Computed values

Crystal	Symmetry	Case	Method	Remark	Result
GaBPSb	I2_12_12_1	-	GGA-PBEsol	-	formation energy from the elements 0.03 eV atom⁻¹
RbNa2SbSeS3	Cm	on the lattice of CsNa2SbSeS3	GGA-PBEsol	-	low-frequency dielectric constant 8.5
AgCu2PS4	Pmn21	+0.8% uniaxial strain along [010]	r2SCANh	-	calculated lowest direct band-gap energy E_dir 2.394 eV
Al4Cr	Im-3m	-	HISS	-	bulk elastic modulus 104 GPa
Co4MnSc	F-43m	-	MACE-MPA-0 (machine-learned potential)	-	bulk elastic modulus 123 GPa
Rh5Ti	Cmmm	-	GGA-PBEsol	-	Debye temperature derived from elastic moduli 501.4 K
AlGa3P2Sb2	C2	-3% biaxial strain in the (100) plane, other dimensions held	LDA	-	energy relative to the unstrained structure 22.81 meV atom⁻¹; mean biaxial stress (tension positive) -5.552 GPa
Al2CuZr	P4/mmm	-	RPA@r2SCAN	-	formation energy from the elements -0.44 eV atom⁻¹
YScV2O8	I-4	-	LDA+U	-	enthalpy of mixing ΔH_mix from the I41/a end members ScVO4 and YVO4 12.61 meV atom⁻¹
TaCsN2	Fd-3m	using the CsVN2 cell parameters	r²SCAN	-	calculated band gap Eg 3.17 eV
SnZnCu2Se3Te	Cm	-	GGA-PBEsol	-	average volume per atom 23.9 Å³/atom
SrMg5Bi4	P-3m1	-	HSE	-	calculated lowest direct band-gap energy E_dir 0.623 eV
Hg2MgSSe2	Immm	using the MgCd2SSe2 cell parameters	r²SCAN	-	calculated band gap Eg 0.00 eV
HfCrSi2C4	P3m1	-	MS-PBEl	-	density of states within about 0.2 eV of the Fermi energy 0.061 states/eV per atom; spin polarisation near the Fermi level 95.63 %; highest spin moment of any atom 2.070 μ_B
Cu3Ni2Ba	P6/mmm	-	HSE	-	calculated band gap Eg 0.00 eV
ordered W0.75Mo0.25	R-3m	-	SOGGA	-	average volume per atom 15.5 Å³/atom
AlBAsSb	Pmm2	+3% uniaxial strain along [001]	BEEF-vdW	-	density of states within about 0.2 eV of the Fermi energy 0.080 states/eV per atom; energy relative to the unstrained structure 6.904 meV atom⁻¹; σ_uniaxial (tensile > 0) 3.494 GPa
Ag2HgSiS2Se2	Fmm2	-	r²SCAN	-	lattice constant a 8.007 Å; b 8.200 Å; unit-cell edge length c 11.76 Å; density 5.734 g cm⁻³; mean nearest-neighbour (NN) spacing 2.335 Å
CuPdCa2P2	P-6m2	-	SCAN	-	density of states within about 0.2 eV of the Fermi energy 0.201 states/eV per atom
Li2In2TeSe3	C2	-	MACE-MPA-0 (machine-learned potential)	-	average volume per atom 28.5 Å³/atom
Zr4CN2	I4/mmm	-	PET-OMat-S (machine-learned potential)	-	average volume per atom 14.2 Å³/atom
ZnHgMg2Te4	Pmm2	-0.8% biaxial strain parallel to (100)	r²SCAN	-	lattice constant a 4.558 Å; b 8.998 Å; unit-cell edge length c 6.343 Å; density 5.265 g cm⁻³; mean nearest-neighbour (NN) spacing 2.722 Å; smallest first-neighbour distance of magnesium 2.768 Å
TiCdLiNaO4	I-4	-	PBEsol+U	doubtful: it includes the strain energy of another functional's geometry	enthalpy of mixing ΔH_mix from the I-4 end members Na2CdTiO4 and Li2CdTiO4 -0.490 meV atom⁻¹
BiSbSe2Te	Cm	-	HSE06+D3(BJ)	-	average volume per atom 28.0 Å³/atom
Pb4SSeTe2	Pm	-	DD-RSH-CAM	-	calculated lowest direct band-gap energy E_dir 0.561 eV
CuCNSe	P6_3mc	-	RS-DDH	-	calculated lowest direct band-gap energy E_dir 3.545 eV
BiBa2K2Sb	P-4m2	-1.5% biaxial strain parallel to (100)	HSE	-	calculated band gap Eg 1.47 eV
Nb2TaMoC2	P3m1	-	PET-OMAD-S (machine-learned potential)	-	formation energy from the elements -0.48 eV atom⁻¹
Pt2HfS6	R-3	-	rVV10	-	bulk elastic modulus 41 GPa
HgLi4N2	R-3m	-	HSE	-	calculated band gap Eg 1.16 eV
SbN2F5	Immm	-	r2SCAN+D3(BJ)	doubtful	hole conductivity effective mass (directional harmonic mean) 5.380 m₀
TaFeBa2O6	Fm-3m	using the Ba2AlTaO6 cell parameters	MACE-MPA-0 (machine-learned potential)	-	lowest zone-center optical phonon frequency (negative if imaginary) 130.6 cm^-1